Mg3BrCl5, freestanding sheet by PBEsol (remark: doubtful: the cell and its end members may not have kept one structure) -> energy of mixing from MgCl2 and MgBr2 as such sheets 2.236 meV/atom
Mg3Br5Cl, freestanding sheet by r²SCAN+D3(BJ) (remark: doubtful: it includes the strain energy of another functional's geometry) -> energy of mixing from MgCl2 and MgBr2 as such sheets 2.458 meV/atom